α-quartz SiO2 in P3221, B on Si's site next to interstitial Cu, charge +1, spin 1/2, about C1 symmetry, nucleus: Si with 4 O at 1.58 to 1.65 Å, 2.78 Å from the atom with the most spin | PBEsol on HSE06 geometries | integrated spin magnetization in the atom's Voronoi volume: 0.001 electrons
H-terminated Si(110), reaction SiCl2(g) + H* → SiHCl2* (insertion in a surface bond) at a surface Si atom, lateral cell area of 1.25 nm² | HSE06-D3(BJ)//r2SCAN+rVV10 (remark: not checked against measurements) | activation energy from the adsorbed state: 0.61 eV | transition state energy with respect to the isolated reactants: -0.05 eV | reverse activation energy: 2.00 eV | maximum uphill energy along the reaction pathway, from any state to any later one: 0.61 eV
Si<sub>32</sub>C<sub>16</sub>O<sub>48</sub>H<sub>32</sub> model of organosilicate glass (SiCOH) in which one bridge in four is CH<sub>2</sub>, one H2O molecule, one cell's permeation bottleneck, inside a 9 Si/3 C/6 O ring, center 0.74 Å from the nearest original glass atom position, tightest contact 1.85 Å from H to H | transition-state theory on r2SCAN+rVV10 (remark: not checked against measurements; the glass is a bond-switching model; uncertain by an order of magnitude or more; a real film may be far more permeable) | log10 P at 200 °C for that cell (dilute-gas permeability P in mol/(m·s·Pa)): -20.0 | log10 P at 400 °C for that cell (dilute-gas permeability P in mol/(m·s·Pa)): -18.5
dissociative ionization of gaseous Co(CO)(NO) to Co(CO)⁺ + NO + 2e⁻ by electron impact | CCSD(T)//ωB97X-D3(BJ) (remark: not checked against measurements; a large triples correction) | 0 K thermochemical threshold energy: 9.01 eV
the gas-phase dissociation Ir(MeCp)(C4H6)⁻ (rearranged) → Ir(C4H6)⁻ + MeCp, ligand: butadiene | ωB97M-V//ωB97X-D3(BJ) (remark: not checked against measurements; the ion is at best metastable) | D(0 K): 3.75 eV
gas-phase dissociative electron attachment e⁻ + nPrNH2 → nPr⁻ + NH2, parent molecule: propylamine | B2GP-PLYP-D3(BJ)//ωB97X-D3(BJ) (remark: not checked against measurements) | 0 K thermochemical threshold energy: 3.63 eV
rhombohedral zinc indium gallium oxide ZnInGaO<sub>4</sub> in R3m, Nb incorporated on the Ga sublattice, ordered approximant, +2 charged defect, excl. free-carrier scattering, directional avg. | HSE06 (partly with r2SCAN force constants) + T-matrix and Boltzmann transport (remark: the same calculation in r2SCAN missed its lab check on dopants that give free carriers; the defect's scattering is probably a little low; the real, disordered material conducts heat much less well) | phononic thermal conductivity at 300 K with 1 × 10¹⁷ defects per cubic centimeter: 25.4 W m-1 K-1 | phonon thermal conductivity at 300 K and a defect density of 1 × 10¹⁸ cm⁻³: 25.4 W m-1 K-1 | lattice thermal conductivity at 300 K for a defect concentration of 1 × 10¹⁹ cm⁻³: 25.1 W m-1 K-1 | κ<sub>latt</sub>(300 K) at a defect concentration of 1×10²⁰ cm⁻³: 22.7 W m-1 K-1 | κ<sub>L</sub> at 300 K with 1 × 10²¹ defects/cm³: 14.8 W m-1 K-1
bare Ru(0001), (cyclopentadienyl)tris(dimethylamido)hafnium adsorbed on a full inhibitor layer of 3-hexyne (bound by hexyne → C6H9* + ½ H2; 3.2 per nm²), less one molecule per cell,, 1.57 nm² cell | rev-vdW-DF2//r2SCAN+rVV10 (remark: not checked against measurements) | E<sub>ads</sub> of the molecule (negative = bound): -0.65 eV
gas-phase CF<sub>3</sub>CH<sub>2</sub>OH fragmenting into CF<sub>2</sub>CH<sub>2</sub>OH and atomic fluorine, parent molecule: 2,2,2-trifluoroethanol | CCSD(T)//ωB97X-D3(BJ) (remark: not checked against measurements) | D_0: 5.44 eV
amorphous 1:3:2 indium-gallium-zinc oxide, O atom (bonded to 2 Ga and 2 Zn; 3.96 Å from the defect) at an O vacancy holding one H (charge -1; as H on metal; the missing O was bonded to 1 In, 1 Ga and 2 Zn; nearest metals Zn at 1.4 Å, Ga at 1.6 Å, Zn at 2.3 Å, In at 2.4 Å and Ga at 3.4 Å) | r2SCAN (remark: not checked against measurements; a learned potential made the glass; it may ionize in a larger cell; metals trap two of the electrons, and in HSE06 such forms are almost never as stable as charge +1; without the cell's charged background, about 0.2 eV higher per unit of positive charge; with the core hole its sign may differ) | O 1s XPS binding energy shift (initial-state approximation) referenced to the mean of all O sites in the defect-free film: -0.01 eV | initial-state contribution to the O 1s binding energy shift, referenced to the same atom with no defect present: 0.08 eV
the gas-phase dissociative ionization e⁻ + InH2Cl → InH2 + Cl⁺ + 2 e⁻ | ωB97M-V//ωB97X-D3(BJ) (remark: not checked against measurements) | 0 K thermochemical threshold energy: 17.21 eV
monoclinic HfO<sub>2</sub> in P2<sub>1</sub>/c, Co in an interstitial position, net magnetization 2 μB (q = +3), 1 μB (q = +2) | HISS (remark: the host also self-traps holes; such values missed their lab check) | vertical emission energy for radiative capture of a hole by the defect in charge state +2: 0.38 eV | vertical photoionisation energy for hole release from charge state +3: 2.28 eV
a free-standing (100) film of 6 cation layers cut from polar orthorhombic (Pca21) ZrO2, polar axis c, 1×2 cell, bare, doped with 2 Al for Zr and 1 O vacancy per 51 Å² cell, dopants in the outermost cation layer | PBEsol on r2SCAN+rVV10 geometries (remark: the same calculation in r2SCAN+rVV10 missed its lab check; includes the doped film's leaving its phase with the dopants in the middle) | energy change on moving Al from the slab center to the given site (negative if downhill): -0.596 eV per Al
Ru on free-standing divacancy graphene | rev-vdW-DF2 on r2SCAN+rVV10 geometries (remark: not checked against measurements; leaving the opening costs more) | trans-sheet penetration energy barrier measured from the as-landed position: 1.44 eV
Na<sub>2</sub>Si<sub>2</sub>O<sub>5</sub> with an amorphous structure, reaction Na-O + H2O → Na-OH + H-O of one molecule with one Na-O bond, for cleavage of one typical Na–O bond of length 2.23 Å, Na center bound to 5 O, departing O bound to 1 Si and 3 Na, angles at O of 97°, 97° and 134° to the bond | transition-state theory on r2SCAN+rVV10 (remark: not checked against measurements; a learned potential made the glass; other bonds change too; may be several orders of magnitude too high; the search is unsure in glasses with a metal; the attacked bond doesn't fully break; no tunnelling or back reaction) | log₁₀ of the pseudo-first-order rate constant per bond in s⁻¹, in equilibrium with gas at 1 bar and 25 °C: -14.6
Ge-terminated Si(001)-(2×1), clean apart from the reaction site, with Ge as the top atomic layer, reaction SiH3* → SiH2* + H* (decomposition of an adsorbed fragment; the group's H moves to a surface Ge atom that is three or more bonds from its site, and its Si atom bonds to a surface Ge atom that is two bonds from its site) at the two atoms of one dimer (Ge-SiH3 and Ge-H), lateral cell area of 2.36 nm² | transition-state theory on rev-vdW-DF2//r2SCAN+rVV10 (remark: r2SCAN+rVV10 missed its lab check on barriers; a state with two lone dangling bonds may have a lower, spin-polarized form) | log10[k(400 °C)/s⁻¹]: 2.0 | log10[k(600 °C)/s⁻¹]: 4.2 | log10[k(800 °C)/s⁻¹]: 5.7 | log10[k(1000 °C)/s⁻¹]: 6.6